At the r2SCAN level, NaPtGe3 [I4mm, no. 107] shows a crystal density of 7.29 g/cm3, an E_compound − E_competing phases of 54 meV per atom, a cohesive energy of the solid of 3.95 eV per atom and a total DOS at the Fermi energy of 0.37 per eV per atom.
At the r²SCAN+rVV10 level, KCl2F [R3m, no. 160] shows a crystal density of 1.96 g/cm3 and a cohesive energy of the solid of 2.65 eV per atom.
According to r2SCAN, CaNiC [P42/mmc] has a crystal density of 3.89 g/cm3, an E_compound − E_competing phases of 192 meV per atom and a cohesive energy of the solid of 4.83 eV per atom.
At the r²SCAN+rVV10 level, Sc2NCl2 [R-3m, no. 166] shows a crystal density of 3.41 g/cm3, an E_compound − E_competing phases of -42 meV per atom, a cohesive energy of the solid of 5.51 eV per atom and a total DOS at the Fermi energy of 0.28 per eV per atom.
According to r²SCAN+rVV10, Ag3GaTe2I2 [P-4m2, no. 115] has a crystal density of 5.81 g/cm3, an E_compound − E_competing phases of 34 meV per atom and a cohesive energy of the solid of 2.81 eV per atom.
According to optB86b-vdW, NaInBr3 [R-3] has a crystal density of 4.00 g/cm3 and an E_compound − E_competing phases of 79 meV per atom.
According to r²SCAN+D4, Ge2Te3I4 [P-3m1, no. 164] has a crystal density of 5.33 g/cm3 and an E_compound − E_competing phases of 34 meV per atom.
At the r2SCAN level, Y2Ag2In [I4/mmm] shows a crystal density of 7.27 g/cm3, an E_compound − E_competing phases of 14 meV per atom, a cohesive energy of the solid of 3.71 eV per atom and a total DOS at the Fermi energy of 0.50 per eV per atom.
At the r2SCAN level, YPtSb [F-43m] shows a crystal density of 9.44 g/cm3, an E_compound − E_competing phases of -173 meV per atom and a cohesive energy of the solid of 5.47 eV per atom.
At the r2SCAN level, LiCdVO4 [I-4, no. 82] shows a crystal density of 4.09 g/cm3, an E_compound − E_competing phases of 65 meV per atom and a cohesive energy of the solid of 4.84 eV per atom.
At the r²SCAN+rVV10 level, Na4O(O2) [C2/m, no. 12] shows a crystal density of 2.47 g/cm3, an E_compound − E_competing phases of 44 meV per atom and a cohesive energy of the solid of 3.12 eV per atom.
At the r2SCAN level, BiGeSbO6 [P312, no. 149] shows a crystal density of 7.23 g/cm3, an E_compound − E_competing phases of 4 meV per atom and a cohesive energy of the solid of 4.47 eV per atom.
According to r²SCAN+rVV10, LaPaN2Se [P3m1, no. 156] has a crystal density of 8.16 g/cm3, an E_compound − E_competing phases of 31 meV per atom and a cohesive energy of the solid of 6.76 eV per atom.
According to r²SCAN+D3, BaN [C2/m] has a crystal density of 5.22 g/cm3 and an E_compound − E_competing phases of 0 meV per atom.
At the r²SCAN+rVV10 level, CsZrIBr6 [P-1, no. 2] shows a crystal density of 4.34 g/cm3, an E_compound − E_competing phases of 61 meV per atom and a cohesive energy of the solid of 3.26 eV per atom.
According to r2SCAN, Pd2Cu3Cd4In [R-3m, no. 166] has a crystal density of 9.84 g/cm3, an E_compound − E_competing phases of 60 meV per atom, a cohesive energy of the solid of 2.83 eV per atom and a total DOS at the Fermi energy of 0.31 per eV per atom.
According to r2SCAN, Mn2AlB4 [Immm, no. 71] has a crystal density of 5.09 g/cm3, a cohesive energy of the solid of 5.23 eV per atom and a total DOS at the Fermi energy of 0.212 per eV per atom.
At the r²SCAN+rVV10 level, RbAu3Te2 [P-3m1, no. 164] shows a crystal density of 8.07 g/cm3, an E_compound − E_competing phases of 60 meV per atom and a cohesive energy of the solid of 3.22 eV per atom.
According to r²SCAN+rVV10, SrP [P-62m, no. 189] has a crystal density of 3.50 g/cm3, an E_compound − E_competing phases of -19 meV per atom and a cohesive energy of the solid of 4.00 eV per atom.
At the r2SCAN level, TiCu2Zn [Fm-3m, no. 225] shows a crystal density of 7.64 g/cm3, an E_compound − E_competing phases of -24 meV per atom, a cohesive energy of the solid of 3.68 eV per atom and a total DOS at the Fermi energy of 0.39 per eV per atom.
According to r²SCAN+rVV10, ScAlC [Cmcm, no. 63] has a crystal density of 3.29 g/cm3, an E_compound − E_competing phases of 1 meV per atom, a cohesive energy of the solid of 5.84 eV per atom and a total DOS at the Fermi energy of 0.12 per eV per atom.
According to r2SCAN, Ti6NiSbH [Pmm2, no. 25] has a crystal density of 5.87 g/cm3, an E_compound − E_competing phases of 69 meV per atom, a cohesive energy of the solid of 4.50 eV per atom and a total DOS at the Fermi energy of 0.73 per eV per atom.
According to r²SCAN+rVV10, Ca3Al2As4 [Pnnm, no. 58] has a crystal density of 3.68 g/cm3, an E_compound − E_competing phases of -28 meV per atom and a cohesive energy of the solid of 4.08 eV per atom. As measured, Ca3Al2As4 (C2/c) has a density of 3.71 g/cm³ (X-ray density, X-ray diffraction).
At the r2SCAN level, Sc2CCl [P6_3/mmc, no. 194] shows a crystal density of 3.62 g/cm3, an E_compound − E_competing phases of -12 meV per atom, a cohesive energy of the solid of 5.64 eV per atom and a total DOS at the Fermi energy of 0.48 per eV per atom.